First-principles data

Q: What does DFT (r2SCAN) give for an In atom (bonded to 5 O at 2.06 to 2.29 Å) in a-InGaZnO4 (low density, 5.24 g/cc) (defect-free, quenched sample 6) (remark: such values missed their lab check, which had only other elements; a learned potential made the glass; the sign means little, as η is near 1)?
A: The ¹¹⁵In NQCC (C_Q) is -169 MHz and the quadrupolar asymmetry parameter ηQ is 0.99.

Q: What does DFT (r2SCAN) give for an In atom (bonded to 4 O and 1 H; to 5 O without the defect; 2.03 Å from the defect) at an O vacancy holding one H (charge +1; as H on metal; the missing O was bonded to 1 In, 1 Ga and 2 Zn; nearest metals Ga at 1.7 Å, In at 2.2 Å, Zn at 2.9 Å, Zn at 3.0 Å and Zn at 3.0 Å) in amorphous indium gallium zinc oxide with an atomic ratio of In:Ga:Zn = 3:1:2 (remark: such values missed their lab check, which had only other elements; a learned potential made the glass; includes a lasting rearrangement of the glass; the sign means little, as η is near 1)?
A: The ¹¹⁵In NQCC (C_Q) is 279 MHz and the quadrupolar asymmetry parameter ηQ is 0.92.

Task: estimate the HSE06 on r²SCAN geometries result for an In atom (with a share of the trapped electrons; neighbours O at 2.07, 2.17, 2.21 and 2.23 Å; nearest metal Zn at 3.04 Å; 1.83 Å from the defect) at an O vacancy holding one H (charge -1; as H on metal; the missing O was bonded to 1 Ga and 2 Zn; nearest metals In at 1.6 Å, In at 1.8 Å, Zn at 1.9 Å, Zn at 3.5 Å and In at 3.6 Å) in amorphous indium gallium zinc oxide with an atomic ratio of In:Ga:Zn = 5:1:3 (remark: such values missed their lab check, which had only other elements; a learned potential made the glass; it may ionize in a larger cell; metals trap two of the electrons, and in HSE06 such forms are almost never as stable as charge +1).
Answer: ¹¹⁵In NQCC (C_Q) -315 MHz and quadrupolar asymmetry parameter ηQ 0.41

Task: estimate the DFT (r2SCAN) result for an In atom (bonded to 6 O; 3.91 Å from the defect) at an O vacancy (charge +2; the missing O was bonded to 1 In and 3 Zn; nearest metals Zn at 2.0 Å, In at 2.3 Å, Zn at 2.4 Å, Zn at 2.5 Å and In at 3.6 Å) in amorphous In-Ga-Zn oxide (In:Ga:Zn = 5:1:6) (remark: such values missed their lab check, which had only other elements; a learned potential made the glass; the sign means little, as η is near 1).
Answer: ¹¹⁵In NQCC (C_Q) -176 MHz and quadrupolar asymmetry parameter ηQ 0.95

Task: estimate the LAK on r²SCAN geometries result for an In atom (with a share of the trapped electrons; neighbours O at 2.09, 2.13, 2.18 and 2.41 Å; nearest metal In at 2.86 Å; 1.47 Å from the defect) at an O vacancy (charge 0; the missing O was bonded to 3 In and 1 Ga; nearest metals In at 1.5 Å, In at 1.9 Å, Ga at 2.4 Å, In at 2.8 Å and Zn at 3.2 Å) in amorphous indium gallium zinc oxide with an atomic ratio of In:Ga:Zn = 2:1:1 (remark: such values missed their lab check, which had only other elements; a learned potential made the glass; includes a lasting rearrangement of the glass).
Answer: ¹¹⁵In NQCC (C_Q) 255 MHz and quadrupolar asymmetry parameter ηQ 0.08

Task: estimate the r²SCAN with semicore states result for an In atom (bonded to 5 O at 2.09 to 2.23 Å) in amorphous indium gallium zinc oxide with an atomic ratio of In:Ga:Zn = 3:2:1 (defect-free, quenched sample 1) (remark: such values missed their lab check, which had only other elements; a learned potential made the glass).
Answer: ¹¹⁵In NQCC (C_Q) 316 MHz

Task: estimate the LAK on r²SCAN geometries result for an In atom (bonded to 5 O at 2.09 to 2.26 Å) in amorphous In2O3 (defect-free, quenched sample 4) (remark: such values missed their lab check, which had only other elements; a learned potential made the glass).
Answer: ¹¹⁵In NQCC (C_Q) 150 MHz

Q: What does LAK on r²SCAN geometries give for an In atom (bonded to 5 O; to 6 O without the defect; 2.63 Å from the defect) at interstitial H (charge +1; as a hydroxyl; nearest metals In at 2.6 Å, In at 2.7 Å, In at 2.8 Å, In at 2.9 Å and In at 3.0 Å) in indium gallium oxide (amorphous, 3 In per 1 Ga) (remark: such values missed their lab check, which had only other elements; a learned potential made the glass; includes a lasting rearrangement of the glass)?
A: The ¹¹⁵In NQCC (C_Q) is 220 MHz.

Q: What does LAK on r²SCAN geometries give for an In atom (with a share of the trapped electrons; neighbours O at 2.07, 2.13, 2.18 and 2.37 Å; nearest metal In at 2.88 Å; 2.19 Å from the defect) at an O vacancy holding one H (charge -1; as H on metal; the missing O was bonded to 4 In; nearest metals In at 2.0 Å, In at 2.1 Å, In at 2.2 Å, In at 2.8 Å and Ga at 3.3 Å) in amorphous In-Ga oxide (In:Ga = 1:2) (remark: such values missed their lab check, which had only other elements; a learned potential made the glass; metals trap two of the electrons, and in HSE06 such forms are almost never as stable as charge +1; the sign means little, as η is near 1)?
A: The ¹¹⁵In NQCC (C_Q) is 249 MHz and the quadrupolar asymmetry parameter ηQ is 0.93.

Q: What does DFT (r2SCAN) give for an In atom (neighbours O at 2.08, 2.11, 2.21 and 2.39 Å; H at 1.80 Å; nearest metal Ga at 3.29 Å; 1.8 Å from the defect) at interstitial H (charge -1; as H on metal; nearest metals In at 1.8 Å, In at 2.7 Å, In at 2.7 Å, In at 3.1 Å and In at 3.1 Å) in amorphous indium gallium zinc oxide with an atomic ratio of In:Ga:Zn = 10:1:1 (remark: such values missed their lab check, which had only other elements; a learned potential made the glass; usually not the lowest form at this charge)?
A: The ¹¹⁵In NQCC (C_Q) is -276 MHz and the quadrupolar asymmetry parameter ηQ is 0.63.

Q: What does HSE06 on r²SCAN geometries give for an In atom (bonded to 6 O; 3.60 Å from the defect) at an O vacancy holding two H (charge 0; as two H on metals; the missing O was bonded to 3 In and 1 Zn; nearest metals In at 2.1 Å, In at 2.1 Å, In at 2.1 Å, In at 3.3 Å and In at 3.8 Å) in amorphous In-Ga-Zn oxide (In:Ga:Zn = 4:1:1) (remark: such values missed their lab check, which had only other elements; a learned potential made the glass; includes a lasting rearrangement of the glass)?
A: The ¹¹⁵In NQCC (C_Q) is 82 MHz.

Q: What does HSE06 on r²SCAN geometries give for an In atom (bonded to 4 O; 3.45 Å from the defect) at an O vacancy (charge +2; the missing O was bonded to 1 In, 1 Ga and 1 Zn; nearest metals In at 2.3 Å, Zn at 2.5 Å, Ga at 2.7 Å, In at 3.4 Å and In at 3.5 Å) in amorphous In-Ga-Zn oxide (In:Ga:Zn = 1:1:4) (remark: such values missed their lab check, which had only other elements; a learned potential made the glass)?
A: The ¹¹⁵In NQCC (C_Q) is 303 MHz.

Q: What does LAK on r²SCAN geometries give for an In atom (bonded to 6 O; to 7 O without the defect; 2.64 Å from the defect) at an O vacancy (charge 0; the missing O was bonded to 4 In; nearest metals In at 1.9 Å, In at 2.1 Å, In at 2.2 Å, In at 2.6 Å and In at 3.6 Å) in amorphous In-Ga oxide (In:Ga = 2:1) (remark: such values missed their lab check, which had only other elements; a learned potential made the glass; it may ionize in a larger cell)?
A: The ¹¹⁵In NQCC (C_Q) is -227 MHz.

Q: What does HSE06 on r²SCAN geometries give for an In atom (bonded to 5 O; to 4 O without the defect; 3.98 Å from the defect) at an O vacancy (charge +2; the missing O was bonded to 1 Ga and 3 Zn; nearest metals Ga at 1.8 Å, Zn at 2.0 Å, Zn at 2.2 Å, Zn at 2.7 Å and In at 3.6 Å) in amorphous indium gallium zinc oxide with an atomic ratio of In:Ga:Zn = 2:1:2 (remark: such values missed their lab check, which had only other elements; a learned potential made the glass)?
A: The ¹¹⁵In NQCC (C_Q) is -284 MHz.

Q: What does r²SCAN with semicore states give for an In atom (bonded to 5 O at 2.04 to 2.42 Å) in amorphous indium gallium zinc oxide with an atomic ratio of In:Ga:Zn = 2:2:1 (defect-free, quenched sample 5) (remark: such values missed their lab check, which had only other elements; a learned potential made the glass)?
A: The ¹¹⁵In NQCC (C_Q) is -363 MHz.

Task: estimate the HSE06 on r²SCAN geometries result for an In atom (bonded to 5 O; to 6 O without the defect; 3.98 Å from the defect) at interstitial H (charge +1; as a hydroxyl; nearest metals Zn at 2.4 Å, Zn at 2.5 Å, Zn at 2.5 Å, Zn at 2.5 Å and In at 2.6 Å) in indium zinc oxide (amorphous, 1 In per 3 Zn) (remark: such values missed their lab check, which had only other elements; a learned potential made the glass).
Answer: ¹¹⁵In NQCC (C_Q) 285 MHz

Task: estimate the DFT (r2SCAN) result for an In atom (with a share of the trapped electrons; neighbours O at 2.21, 2.27, 2.40 and 2.50 Å; nearest metal Zn at 2.63 Å; 2.54 Å from the defect) at interstitial H (charge -1; as a hydroxyl; nearest metals In at 2.5 Å, Zn at 2.7 Å, In at 2.7 Å, In at 2.8 Å and Zn at 3.1 Å) in amorphous In-Ga-Zn oxide (In:Ga:Zn = 3:1:1) (remark: such values missed their lab check, which had only other elements; a learned potential made the glass; it may ionize in a larger cell; metals trap two of the electrons, and in HSE06 such forms are almost never as stable as charge +1).
Answer: ¹¹⁵In NQCC (C_Q) -333 MHz and quadrupolar asymmetry parameter ηQ 0.52

Q: What does DFT (r2SCAN) give for an In atom (bonded to 6 O; 3.19 Å from the defect) at interstitial H (charge -1; as H on metal; nearest metals Ga at 1.6 Å, Ga at 2.9 Å, Ga at 3.1 Å, In at 3.2 Å and In at 3.2 Å) in amorphous indium gallium zinc oxide with an atomic ratio of In:Ga:Zn = 1:4:1 (remark: such values missed their lab check, which had only other elements; a learned potential made the glass; usually not the lowest form at this charge; includes a lasting rearrangement of the glass)?
A: The ¹¹⁵In NQCC (C_Q) is 76 MHz and the quadrupolar asymmetry parameter ηQ is 0.77.

Q: What does DFT (r2SCAN) give for an In atom (bonded to 6 O; 3.25 Å from the defect) at an O vacancy (charge 0; the missing O was bonded to 3 In; nearest metals In at 1.9 Å, In at 2.5 Å, In at 2.5 Å, In at 3.1 Å and In at 3.3 Å) in indium zinc oxide (amorphous, 5 In per 1 Zn) (remark: such values missed their lab check, which had only other elements; a learned potential made the glass; it may ionize in a larger cell)?
A: The ¹¹⁵In NQCC (C_Q) is 186 MHz and the quadrupolar asymmetry parameter ηQ is 0.50.

Task: estimate the r²SCAN with semicore states result for an In atom (bonded to 5 O at 2.08 to 2.24 Å) in indium zinc oxide (amorphous, 1 In per 2 Zn) (defect-free, quenched sample 2) (remark: such values missed their lab check, which had only other elements; a learned potential made the glass).
Answer: ¹¹⁵In NQCC (C_Q) 205 MHz